First-principles data

trigonal MgHg4Zn3Te8 (P3m1); PBEsol+D3(BJ); theoretical smallest direct gap: 0.307 eV